Calculations on an O atom (neighbours Ga at 1.88 Å (which has 4 O), Ga at 2.01 Å (5 O), In at 2.13 Å (5 O), In at 2.48 Å (5 O); 3.34 Å from the defect) at an O vacancy holding one H (charge +1; as H on metal; the missing O was bonded to 1 In, 1 Ga and 2 Zn; nearest metals In at 2.0 Å, Zn at 2.1 Å, Zn at 2.3 Å, Ga at 2.5 Å and In at 3.6 Å) in amorphous In-Ga-Zn-O (In:Ga:Zn = 3:2:1) with HSE06 ΔSCF on r2SCAN geometries (remark: not checked against measurements; a learned potential made the glass; includes a lasting rearrangement of the glass; without the cell's charged background, about 0.2 eV higher per unit of positive charge) yield an O 1s BE shift vs. mean O BE of the defect-free film of 0.94 eV.
With HSE06 ΔSCF on r2SCAN+rVV10 geometries, we obtain for a C atom (bonded to 2 F and C, and to Ge of the surface; C-F 1.36 to 1.37 Å, C-C 1.50 Å, C-surface Ge 2.03 Å) of intact adsorbed hexafluorobutadiene on bare (100)-oriented germanium surface with asymmetric dimers in a primitive (2×2) pattern (coverage = 0.78/nm2) (remark: not checked against measurements) a BE(C 1s) − BE(C 1s, C bonded to 2 F and C in C4F6 gas) of -2.67 eV.
With RPBE//r2SCAN+rVV10, we obtain for the reaction Mg* + F* + H2O(g) → Mg(OH)* + HF(g) at a top Mg atom (originally bonded to 5 F) on MgF2 (110) (1.58 nm² slab cell) (remark: not checked against measurements) a ligand uptake energy (negative = exothermic) of 0.66 eV.
With RPBE ΔSCF on r2SCAN+rVV10 geometries, we obtain for a C atom (bonded to 2 H and 2 C; one of 2 alike) of intact adsorbed (benzene)(1,3-cyclohexadiene)ruthenium on clean RuAl(110) (coverage = 1.00/nm2) (remark: not checked against measurements; partly dissociated, with a bond stretched by over 18%; at best metastable, as a reacted form is lower) a core-level C 1s binding-energy shift (relative to C bonded to 2 H and 2 C in gaseous Ru(C6H6)(chd), after adding the adsorbate-free surface's work function) of -0.70 eV.
Calculations on the bimolecular gas-phase exchange ZrCl4 + BBr3 → ZrBrCl3 + BBr2Cl with CCSD(T)//ωB97X-D3(BJ) (remark: not checked against measurements; its basis overbinds saddles with such heavy atoms, so the barrier is probably too low) yield a singlet TS enthalpy at 298 K with respect to the isolated reactants (step 2 of 2) of -6.4 kJ mol⁻¹.
Calculations on the bimolecular gas-phase exchange Zr(CH3)3Cl + Al(CH3)3 → Zr(CH3)4 + Al(CH3)2Cl with CCSD(T)//ωB97X-D3(BJ) (remark: not checked against measurements) yield a molar reaction enthalpy ΔrH at T = 298 K of 44.3 kJ mol⁻¹.
Calculations on the band of the Si-O stretch of OH bonded to Si (mixed with the motion of the slab's own bonds; the lower in wavenumber of 2 such; one mode per cell) at the reacting site after the step O-SiMe3* + AlMe2(OiPr) → O-AlMe(OiPr)* + SiMe4 (earlier: SiMe3(NMe2) binds at O-H and loses NMe2 as HNMe2) on α-cristobalite SiO2(101) with 4.9 single silanols per nm² (1.6 nm² cell) with rev-vdW-DF2 (remark: the product may have lower forms) yield an average length of the bonds undergoing the stretching vibration of 1.641 Å.
With r2SCAN on HSE06 geometries, we obtain for a defect pair of a substitutional Au impurity and a substitutional Ge impurity in diamond cubic silicon (charge +1, spin 1, about Cs symmetry, nucleus: Ge with 3 Si at 2.39 to 2.40 Å and 1 Au at 2.57 Å, part of the defect, 2.57 Å from the atom with the most spin) (remark: the ground state is unsure; the isotropic part lacks core polarization) an isotropic ⁷³Ge hyperfine constant of 0.93 MHz and an anisotropic ⁷³Ge hyperfine coupling constant b (A∥ = a + 2b) of -0.44 MHz.
With hybrid DFT (HSE06), we obtain for a defect pair of a substitutional La impurity at the Zr site and the H interstitial in monoclinic zirconia in #14 (charge -1, spin 1/2, about C1 symmetry, nucleus: H with 1 O at 0.98 Å and 2 Zr at 2.37 to 2.49 Å, part of the defect, 2.37 Å from the atom with the most spin) (remark: this charge is never the stable one) an isotropic component of the ¹H hyperfine tensor of 22.4 MHz, a T(¹H) (A∥ = A_iso + 2T) of 2.60 MHz, a spin density integrated over the atom's Voronoi cell of 0.018 electrons and a Ns↑ − Ns↓ in the atom's PAW sphere of 0.005 electrons.
Calculations on V_{Ta}-mediated Co_{Ta} diffusion in WC-type tantalum nitride (path: the lowest for long-range travel within one plane) with DFT (PBEsol) (remark: a rival form or path lies close; a doubtful electronic state; not checked against measurements) yield a volume of migration, defined as +∂Em/∂p of 3.3 Å³, a ∂Em/∂ε_biax in the (001) plane, tensile strain positive of -155 meV/%, a smallest signed change in migration barrier per unit tensile strain over all orientations, uniaxial stress along [100] of -110 meV/% and a (∂Em/∂ε)_max over orientations, uniaxial stress along [100], tension positive of 56 meV/%.
With harmonic transition-state theory on r2SCAN+rVV10//rev-vdW-DF2, we obtain for the reaction Ru(dmpd)2* + O* → Ru(CH3C(CH)CHC(CH2)CH3)(dmpd)* + OH* on Ru(10-15) precovered with 5.9 O per nm² (1.69 nm² cell, dmpd: 2,4-dimethylpentadienyl) (remark: the same calculation in rev-vdW-DF2 missed its lab check on clean surfaces' barriers; the layer rearranges into a higher form than its reference, and a lower one may exist; the search may have missed a lower arrangement of the layer; may be too fast, as any rise to the separated fragments isn't counted) a 200 °C forward rate constant per site at unit coverages, log10(k/s⁻¹) of -4.5, a 300 °C forward rate constant per site at unit coverages, log10(k/s⁻¹) of -1.4 and a 400 °C forward rate constant per site at unit coverages, log10(k/s⁻¹) of 0.7.
Calculations on an O atom (neighbours Ga at 1.82 Å (which has 4 O), Ga at 1.96 Å (5 O), In at 2.09 Å (5 O)) in amorphous In-Ga-Zn-O (In:Ga:Zn = 4:2:3) (undefected host, quenched structure no. 5, broadening width 1 eV, energies corrected to reproduce the experimental peak in ZnO) with r2SCAN with a full core hole (remark: not checked against measurements; a learned potential made the glass) yield a peak absorption cross section at the oxygen K edge (1st peak out of 2) of 1.18 Mb and an O K-edge absorption cross section at the 2nd of 2 peaks of 0.74 Mb.
With DFT (r2SCAN), we obtain for the H interstitial in Al8SbAs7 in #216 (ordered phase of the alloy) a shortest H–As separation, defect charge +1 of 1.56 Å and a shortest H–Al separation, defect charge -1 of 1.87 Å.
Calculations on the bimolecular gas-phase exchange SiHCl3 + SiF4 → SiCl3F + SiHF3 with ωB97M-V//ωB97X-D3(BJ) (remark: not checked against measurements) yield an enthalpic barrier at 298 K from infinitely separated reactants along the singlet reaction path of 185.1 kJ mol⁻¹.
Calculations on a Ga atom (bonded to 4 O; to 5 O without the defect; 2.46 Å from the defect) at interstitial H (charge -1; as a hydroxyl; nearest metals Ga at 2.4 Å, In at 2.4 Å, Ga at 2.5 Å, Zn at 2.6 Å and Ga at 2.7 Å) in amorphous In-Ga-Zn-O (In:Ga:Zn = 1:4:1) with HSE06 on r2SCAN geometries (remark: such values missed their lab check; a learned potential made the glass; metals trap two of the electrons, and in HSE06 such forms are almost never as stable as charge +1) yield a nuclear quadrupole coupling constant C_Q of ⁷¹Ga of 16.2 MHz.
Calculations on a single Co impurity atom in a bond-switched amorphous SiO2 network at ordinary density (+3 charge state, Fermi level at the middle of the gap, averaged over supercells using the most stable site in each) with HSE06 on r2SCAN geometries (remark: not checked against measurements; the glass is a bond-switching model; charge or spin leaves the guest in some cells; an electronic state is unsure) yield a solution energy with a gas-phase Co atom as reference of 3.98 eV.